Simulation summary

RuSi (C2/m, #12) by PBEsol => V/N 15 Å³ per atom
InMnAgS<sub>3</sub> (P1, #1) by HSE06 => V/N 24 Å³ per atom
MgCa<sub>2</sub>O<sub>3</sub> (P-3m1, #164) by GW (G0W0 from r2SCAN) => theoretical electronic band gap 6.6 eV
NaLiZnS2 (P3m1) by PBEsol => V/N 18 Å³ per atom
GaAlN2 (P3m1) by PBEsol => mass density 4.741 g/cc, mean distance to the closest neighbouring atom 1.909 Å, unit cell dimension a 3.146 Å, lattice parameter c 5.096 Å, average N-site bond length (4 nearest neighbors) 1.922 Å
VRb<sub>2</sub>I<sub>3</sub>F (Immm, #71) by PBEsol => near-Fermi-level density of states (DOS, window half-width ≈ 0.2 eV) 0.397 states/eV per atom, degree of spin polarisation around E<sub>F</sub> 100 %, highest spin moment of any atom 2.313 μ_B
Zr2SSe2Te (P3m1) by LDA => near-Fermi-level density of states (DOS, window half-width ≈ 0.2 eV) 0.241 states/eV per atom
AlFe<sub>2</sub>Zr<sub>2</sub> (Immm, #71), +3% uniaxial strain along [100] by PBEsol => lowest ω<sub>opt</sub>(Γ) (< 0 if imaginary) 140.2 1/cm
Ti2Rh2AsP (P-4m2) by PBEsol (remark: doubtful) => m<sub>e</sub>* 0.58 m0
Al<sub>6</sub>RhGe<sub>2</sub> (P-62m, #189) by LDA => formation enthalpy -0.3 eV/atom
Ni<sub>3</sub>Pt<sub>3</sub>Co<sub>3</sub>W<sub>2</sub>Mn (P-1, #2) by PBEsol+DMFT => largest persistent d-electron local moment in the paramagnet 3.813 μ_B, maximum short-time (τ = 0) d-shell moment 3.922 μ_B
NiCuAl2 (R3m) by PBEsol (remark: doubtful) => Fermi velocity averaged over the Fermi surface 6.001 10⁵ m/s